1. Ba2Sr4Y3W6N18 (I4/mmm): DFT-r2SCAN net magnetic moment 0.00 μB/atom
2. HoCoSi (Pnma): DFT-r2SCAN bulk modulus 102 GPa
3. monoclinic H2 K10 La9 Na1 O18 (C2/m): DFT-r2SCAN bulk modulus 61 GPa
4. triclinic Ga3 Ni1 O16 V4 (P-1): r2SCAN+U density 4.42 g/cm³, energy above competing phases 33 meV/atom
5. kyanite (Al2SiO5) (P-1): DFT-HSE06 formation energy -3.06 eV/atom; vs measured: formation enthalpy = -2596 kJ/mol (kyanite, 298 K, adjusted within uncertainties for consistency among polymorphs, calorimetry and phase equilibria)
6. orthorhombic O9 Sr1 V3 (C222_1): DFT-r2SCAN shear modulus 11 GPa, Young's modulus 30 GPa
7. hexagonal C2 Pb1 Ta1 Ti2 (P6_3/mmc): DFT-r2SCAN bulk modulus 163 GPa
8. orthorhombic Au1 O3 V1 (Pnna): r2SCAN+U formation energy -1.55 eV/atom
9. Ti9Si2C8 (P-3m1): DFT-r2SCAN formation energy -0.89 eV/atom
10. tetragonal Ac4 As2 N1 Sb1 (I-42d): DFT-r2SCAN shear modulus 28 GPa, Young's modulus 72 GPa
11. orthorhombic Ge1 Mo3 O12 Sn2 (Pnma): DFT-r2SCAN volume 17.4 Å³/atom
12. monoclinic B2 Be1 Cr1 O12 V2 (C2): r2SCAN+rVV10 net magnetic moment 0.00 μB/atom
13. rhombohedral Cu2 Mg1 Mn2 Ni2 Sb5 Sc2(0001) (R3m): DFT-r2SCAN adsorption energy of whole NH3 in r2SCAN -0.92 eV
14. orthorhombic B3 Ti1 V1(151) (Cmcm): DFT-PBEsol work function 4.29 eV
15. orthorhombic Ge1 Os1 Se1 (Pmn2_1): r2SCAN+rVV10 net magnetic moment 0.00 μB/atom
16. 2H-MoS2 (P6_3/mmc): rev-vdW-DF2 net magnetic moment 0.00 μB/atom
17. triclinic Pb4 S5 Si1 (P1): DFT-r2SCAN volume 27.5 Å³/atom
18. rhombohedral Cd4 Nb3 O14 Ta1 (R-3m): DFT-HSE06 theoretical least direct gap 4.02 eV
19. cubic Al2 Ca1 Cu3 O12 Ta2 (Pn-3): DFT-r2SCAN density 6.96 g/cm³, cohesive energy 6.05 eV/atom
20. orthorhombic Cs2 Cu1 Nb1 Te4 (Fddd): DFT-r2SCAN volume 40.7 Å³/atom
21. rhombohedral As7 Pt2 Rh12(3-1-21) (R-3): DFT-r2SCAN work function 4.74 eV
22. Heusler Ni2TiGa: DFT-r2SCAN density 7.87 g/cm³, energy above competing phases -41 meV/atom, cohesive energy 4.76 eV/atom, states at Fermi level 0.84 per eV per atom
23. hexagonal Hf2 N6 Rb1 Sc3 (P6_3/mmc): DFT-r2SCAN bulk modulus 169 GPa
24. AcO(NO3) (P-62c): DFT-r2SCAN net magnetic moment 0.00 μB/atom